Simulation summary

formula & symmetry & system & method & remark & maximum zone-center phonon frequency (no LO-TO splitting) [cm^-1] \\
\hline
trigonal MoTiS$_{3}$Se & P3m1, #156 & +1.5% uniaxial strain along [11-20] & r2SCAN+D3(BJ) & without LO-TO splitting & 424 \\
rhombohedral NbLiS$_{3}$ & R3c, #161 & - & PBEsol & without LO-TO splitting & 446 \\
tetragonal Al$_{4}$W$_{2}$Nb$_{5}$Ti & I4mm, #107 & +2.4% shear strain between [110] and [001] & MACE-MPA-0 (machine-learned potential) & doubtful: the cells may differ in a second way, such as a distortion that only some of them made, so their differences needn't come from the stated change; without LO-TO splitting & 311 \\
Ga3AlN2As2 & R3m & on the lattice of Ga3AlN2P2 & PET-OMat-S (machine-learned potential) & without LO-TO splitting & 702 \\